Calculated properties

## zinc indium gallium oxide (ZnInGaO4) (R3m), Cd substitutional on In
hybrid DFT (HSE06) results
closest cadmium–oxygen distance, charge state +1: 2.18 angstrom
magnitude of the Cd displacement from its lattice site for defect charge +1: 0.01 angstrom
closest cadmium–oxygen distance, charge state 0: 2.20 angstrom
magnitude of the Cd displacement from its lattice site for defect charge 0: 0.01 angstrom
closest cadmium–oxygen distance, charge state -1: 2.29 angstrom
magnitude of the Cd displacement from its lattice site for defect charge -1: 0.03 angstrom

## orthorhombic PbZrO3, Cd substitutional on Pb, 4h site, CN = 8 (O), d_avg = 2.73 Å
DD-RSH-CAM results
remark: this charge state isn't settled
closest cadmium–oxygen distance, charge state +2: 2.29 angstrom
magnitude of the Cd displacement from its lattice site for defect charge +2: 0.25 angstrom
closest cadmium–oxygen distance, charge state 0: 2.31 angstrom
magnitude of the Cd displacement from its lattice site for defect charge 0: 0.25 angstrom
closest cadmium–oxygen distance, charge state -2: 2.77 angstrom
magnitude of the Cd displacement from its lattice site for defect charge -2: 0.41 angstrom

## m-ZrO2, Cd substitutional on Zr
DD-RSH-CAM results
remark: this charge state isn't settled
closest cadmium–oxygen distance, charge state +2: 2.15 angstrom
magnitude of the Cd displacement from its lattice site for defect charge +2: 0.31 angstrom
closest cadmium–oxygen distance, charge state +1: 2.22 angstrom
magnitude of the Cd displacement from its lattice site for defect charge +1: 0.32 angstrom
closest cadmium–oxygen distance, charge state 0: 2.17 angstrom
magnitude of the Cd displacement from its lattice site for defect charge 0: 0.21 angstrom

## o-HfO2 (Pca21), Cd substitutional on Hf
DFT (r2SCAN) results
remark: this charge state isn't settled
closest cadmium–oxygen distance, charge state +1: 2.12 angstrom
magnitude of the Cd displacement from its lattice site for defect charge +1: 0.08 angstrom